First-principles data

When the hafnium titanium selenide HfTiSe₄ [P2/m, no. 10] is calculated with LDA, the density of states N(E) averaged over approximately E_F ± 0.4 eV is 0.297 states/eV per atom.
We ran vdW-DF on a neutral Se vacancy (site 1 of 5) in NbW3Se5Te3 [P3m1] (36-atom cell) and found that its density of states N(E) averaged over approximately E_F ± 0.4 eV is 0.289 states/eV per atom.
When intermetallic TiIrCuAl [F4̄3m, no. 216] is calculated with mBEEF, the density of states N(E) averaged over approximately E_F ± 0.4 eV is 0.616 states/eV per atom.
When TaC [I4/mmm] (under -1.6% of biaxial strain in the (001) plane) is calculated with r²SCAN, the density of states N(E) averaged over approximately E_F ± 0.4 eV is 0.286 states/eV per atom.